First-principles data

Y$_3$Ru$_2$Tl in P4/mmm by r2SCAN -> V$_{zz}$ at the Ru nucleus 2.57 ×10²¹ V/m², Ru-site field-gradient asymmetry parameter 0.00, magnitude of the Ru quadrupole coupling constant 28.6 MHz, position of the highest-frequency peak in the ruthenium NQR spectrum 8.59 MHz, V$_{zz}$ at the Tl nucleus -10.9 ×10²¹ V/m², Tl-site field-gradient asymmetry parameter 0.00
LaVOTe$_2$ in C2/m by r2SCAN -> average Bader charge of La 1.95 e, average Bader charge of V 1.28 e, average Bader charge of O -1.36 e, average Bader charge of Te -0.94 e
Rb$_2$SeBr$_6$ in Fm$\bar{3}$m by r²SCAN+rVV10 -> d$_{NN}$(Se–Br) 2.58 Å, d$_{NN}$(Rb–Br) 3.70 Å
TaVO$_4$ in P2$_1$/c by HSE06 -> calculated smallest direct gap 2.69 eV, calculated band gap with SOC 2.55 eV